First-principles data

| Crystal | Space group | Functional | Remark | Mixing energy relative to RbBSe3 and RbBS3 in the P21/c structure [meV per atom] |
|---|---|---|---|---|
| ordered RbBSe0.5S2.5 | P21, No. 4 | MS2 | doubtful: it includes the strain energy of another functional's geometry | -7.411 |